{"formula": "RuRh8", "sg": "#139", "xc": "MACE-MPA-0 (machine-learned potential)", "V/N [Å3/atom]": 14}
{"formula": "β1-K2ThF6", "case": "O_{F} defect (10-fold site), doped with 5.56% oxygen", "xc": "B1WC", "theoretical E_gap (HOMO-LUMO) [eV]": 3.362, "total spin moment per cell [μB]": 1, "largest local magnetic moment (spin contribution) [μB]": 0.734}
{"formula": "Zr4NiS8", "sg": "C2/m", "xc": "r2SCAN+rVV10", "D(E) averaged from about 0.4 eV below to about 0.4 eV above E_F [states/eV per atom]": 0.328}
{"formula": "Hf2C", "sg": "#227", "case": "Zr_{Hf} defect, 1/32 substitution", "xc": "DFT-r2SCAN", "a-axis length [Å]": 9.250, "doped-site bond distance d_avg, averaged over the 3 nearest neighbours [Å]": 2.293, "lattice volume change on a per-atom basis [%]": 0.193}